Simulation summary

P3121 BeF2(10-11) on F-43m AlAs(110) by r2SCAN+rVV10 with HSE06 band edges -> Ev(BeF2) - Ev(AlAs) -6.40 eV, Ec(BeF2) - Ec(AlAs) 2.68 eV
Pnma PbBi2S4(001) on F-43m InP(110) by r2SCAN+rVV10 with HSE06 band edges -> Ev(PbBi2S4) - Ev(InP) -0.271 eV, Ec(PbBi2S4) - Ec(InP) -0.371 eV
P-4m2 InGaSb2(100) [zincblende (110)] on P63/mmc BaAgSb(10-10) by r2SCAN+rVV10 -> work of separation per unit area 0.546 J/m2, minimum interfacial distance 2.61 Å, potential step due to the interface dipole 0.658 eV
GeS monolayer contacted by CoSi2(111) by r2SCAN+rVV10 with HSE06 band edges (remark: the sheet didn't stay whole; this method failed a lab check: a barrier's change between two contacts, against spectra) -> barrier height ΦBn 1.06 eV, barrier height ΦBp 1.34 eV
Pm-3m SrTl(110)/F-43m BeTe(110) Schottky contact by r2SCAN+rVV10 with HSE06 band edges (remark: this method failed a lab check: a barrier's change between two metals on one substrate) -> barrier height ΦBn 1.11 eV, barrier height ΦBp 1.28 eV
P-4m2 Ga2AsP(100) [zincblende (110)] on Amm2 BaTiO3(010) by r2SCAN+rVV10 -> work of separation per unit area 1.25 J/m2, minimum interfacial distance 1.97 Å, potential step due to the interface dipole 1.91 eV
R3m RbIO3(11-20) on Pm-3m SrTiO3(110) by r2SCAN+rVV10 -> work of separation per unit area 0.705 J/m2, minimum interfacial distance 2.11 Å, potential step due to the interface dipole -0.438 eV
Fm-3m Al(100) on Pm-3m ScF3(100) by r2SCAN+rVV10 (remark: this method failed a lab check: work of separation) -> work of separation per unit area 0.616 J/m2